Simulation summary

Within DFT-PBE, orthorhombic FeNiPdPt (Pmmm, no. 47) (+2.4% biaxial strain in the (010) plane, other dimensions held) is found to have a magnetic moment of 1.19 μB per atom.

Within LAK, tetragonal GeN4Si2 (I-42d, no. 122) (remark: doubtful: it includes the strain energy of another functional's geometry) is found to have a formation energy of -0.83 eV per atom.